Computed values

Crystal	System	Method	Remark	C_Q(¹⁷O) [MHz]
amorphous InGaZnO4	O atom (bonded to 1 In and 2 Ga; 2.81 Å from the defect) at an O vacancy (charge +2; the missing O was bonded to 1 In, 2 Ga and 1 Zn; nearest metals In at 2.3 Å, Zn at 2.3 Å, Ga at 2.4 Å, Ga at 2.7 Å and Ga at 2.9 Å)	HSE06 on r²SCAN geometries	such values missed their lab check; a learned potential made the glass; includes a lasting rearrangement of the glass	5.25